First-principles data

2H-cadmium iodide by r²SCAN+rVV10 -> net magnetic moment 0.0 μB per atom